Computed values

With HSE, we obtain for the (10-10) surface of Pt2Pd7 (No. 189) (slab thickness = 13.1 Å) (remark: doubtful: it includes the strain energy of another functional's geometry) a surface energy of 1.41 J/m2. With HSE, we obtain for the (101) surface of La4YGa5 (No. 123) (slab thickness = 10.8 Å) (remark: doubtful: it includes the strain energy of another functional's geometry) a surface energy of 1.20 J/m2. Calculations on the (110) surface of TaWCr2 (No. 225) (slab thickness = 4.3 Å) with MACE-MPA-0 (machine-learned potential) yield a surface energy of 2.44 J/m2. Calculations on the (010) surface of Cd4S3Se (C2/m) (9.6 Å film) with HSE (remark: doubtful: it includes the strain energy of another functional's geometry) yield a surface energy of 0.66 J/m2. With GGA-PBEsol, we obtain for the (110) surface of chalcopyrite ZnSnN2 (I-42d) (5.0 Å film) a surface energy of 1.65 J/m2. With GGA-PBEsol, we obtain for the (100) surface of zinc silicate (No. 121) (slab thickness = 9.4 Å) a surface energy of 0.89 J/m2. With r²SCAN, we obtain for the (11-20) surface of BaSrZn2Sn2 (No. 164) (slab thickness = 6.9 Å) a surface energy of 0.85 J/m2. With r2SCAN+D3(BJ)-ATM, we obtain for the (11-20) surface of Al3BN2P2 (No. 156) (slab thickness = 4.9 Å) a surface energy of 1.10 J/m2. With r²SCAN, we obtain for the (100) surface of ZrPd7As2 (I4/mmm) (6.1 Å film) a surface energy of 1.36 J/m2. Calculations on the (101) surface of Ni5Cu (No. 123) (slab thickness = 7.2 Å) with GGA-PBEsol yield a surface energy of 2.53 J/m2. With r2SCAN+SOC, we obtain for the (100) surface of TiTa2W2Mo4 (C2/m) (12.8 Å film) (remark: doubtful: it includes the strain energy of another functional's geometry) a surface energy of 3.32 J/m2. Calculations on the (100) surface of V5Pd (No. 12) (slab thickness = 4.4 Å) with GGA-PBEsol yield a surface energy of 3.26 J/m2.